DFT results

Li2Sr2Ca2Ge2Te4Se3 [R-3m] / a learned potential, harmonic, on a structure that the potential relaxed and DFT didn't / wavenumber of the lowest-lying q = 0 optical phonon computed with an ML potential (negative for an unstable mode): 28 1/cm / highest Γ-point phonon frequency without LO-TO splitting (machine-learning potential): 330 1/cm / lowest cell-doubling zone-boundary phonon frequency (MLIP, imaginary modes shown as negative): 15 1/cm / MLIP minimum phonon frequency ω_min (negative if imaginary, otherwise 0): 0 1/cm / phonon ω_max (MLIP): 358 1/cm / average vibrational frequency calculated with a machine-learned force field: 138 1/cm
TeS2O8 [C2/c] / a learned potential, harmonic, on a structure that the potential relaxed and DFT didn't / wavenumber of the lowest-lying q = 0 optical phonon computed with an ML potential (negative for an unstable mode): 46 1/cm / highest Γ-point phonon frequency without LO-TO splitting (machine-learning potential): 1360 1/cm / lowest cell-doubling zone-boundary phonon frequency (MLIP, imaginary modes shown as negative): 20 1/cm / MLIP minimum phonon frequency ω_min (negative if imaginary, otherwise 0): 0 1/cm / phonon ω_max (MLIP): 1404 1/cm / average vibrational frequency calculated with a machine-learned force field: 510 1/cm
Na2MgMnF6 [P21/c] / a learned potential, harmonic, on a structure that the potential relaxed and DFT didn't / wavenumber of the lowest-lying q = 0 optical phonon computed with an ML potential (negative for an unstable mode): 69 1/cm / highest Γ-point phonon frequency without LO-TO splitting (machine-learning potential): 495 1/cm / lowest cell-doubling zone-boundary phonon frequency (MLIP, imaginary modes shown as negative): 60 1/cm / MLIP minimum phonon frequency ω_min (negative if imaginary, otherwise 0): 0 1/cm / phonon ω_max (MLIP): 543 1/cm / average vibrational frequency calculated with a machine-learned force field: 259 1/cm
WO2(SeO3) [P21/m] / a learned potential, harmonic, on a structure that the potential relaxed and DFT didn't / wavenumber of the lowest-lying q = 0 optical phonon computed with an ML potential (negative for an unstable mode): 51 1/cm / highest Γ-point phonon frequency without LO-TO splitting (machine-learning potential): 1023 1/cm / lowest cell-doubling zone-boundary phonon frequency (MLIP, imaginary modes shown as negative): -61 1/cm / MLIP minimum phonon frequency ω_min (negative if imaginary, otherwise 0): -61 1/cm / phonon ω_max (MLIP): 1042 1/cm